Simulation summary

DFT-HSE06 gives trigonal lithium iron ruthenium oxide Li$_2$Fe$_2$Ru$_2$O$_9$ (#165) a calculated smallest direct gap of 2.30 eV. DFT-HSE06 predicts that tetragonal Zn$_3$SnGe$_2$Sb$_2$Te$_2$ (#119) has a calculated smallest direct gap of 0.17 eV and a calculated band-gap energy (incl. SOC) of 0.00 eV. DFT-HSE06 predicts that cubic CrSi$_2$N$_4$ (#227) has a calculated smallest direct gap of 2.35 eV. DFT-HSE06 predicts that monoclinic Ag$_2$TaXeF$_{11}$ (#15) has a calculated smallest direct gap of 1.32 eV. DFT-HSE06 predicts that orthorhombic Mg$_2$(BO$_3$)(OH) (#62) has a calculated smallest direct gap of 6.85 eV. DFT-HSE06 predicts that hexagonal Y$_3$SiN$_4$F (#186) has a calculated smallest direct gap of 3.33 eV. DFT-HSE06 predicts that orthorhombic lead iron oxide PbFe$_2$O$_4$ (#40) has a calculated smallest direct gap of 4.17 eV, a ρ of 5.77 g cm⁻³ and a decomposition energy (negative if stable) of 4 meV/atom. DFT-HSE06 predicts that trigonal calcium tin iodide Ca$_2$SnI$_3$ (#164) has a calculated smallest direct gap of 1.39 eV and a calculated band-gap energy (incl. SOC) of 1.08 eV. r²SCAN+rVV10 gives monoclinic LaMgAsS$_4$ (#5) a calculated smallest direct gap of 1.97 eV. DFT-HSE06 gives orthorhombic lithium iron nitride (Li$_3$FeN$_2$) (#72) a calculated smallest direct gap of 3.40 eV. DFT-r2SCAN predicts that SrMoSiO6 (P2/c) (no spin) has a calculated smallest direct gap of 4.14 eV. r²SCAN+U gives orthorhombic nickel palladium oxide NiPd$_2$O$_3$ (#40) a calculated smallest direct gap of 1.46 eV.